DFT results

Within r²SCAN+rVV10, La-doped, O-deficient tetragonal Hf0.5Zr0.5O2 (P42/nmc) with La on 12.5% of cation sites and compensating vacancies on 3.12% of O sites (coherent with the (111) plane of the polar phase at 0% biaxial strain, in its own most stable orientation, one SQS supercell (Hf14Zr14La4O62)) (remark: the tetragonal cell is distorted, and is tetragonal only on average) is found to have an effective coordination number of O of 3.3 and an average bond length l_av of O of 2.163 Å.